First-principles data

SrSc2O4 (strontium scandate) (Pnma, #62)
functional: RS-DDH
calculated Eg (direct): 5.846 eV